Simulation summary

tetragonal Pd5Sn7 in I4mm | vdW-DF | DOS within ~0.4 eV of E_F 0.389 states/eV per atom
Ca2PtAu in P4/mmm | HSE06 | average Fermi velocity 8.151 10⁵ m/s | arithmetic mean of the Voigt and Reuss shear moduli 25.32 GPa | aggregate Young's modulus Y (VRH) 66.39 GPa | C11 86.54 GPa | C12 47.48 GPa | C13 44.05 GPa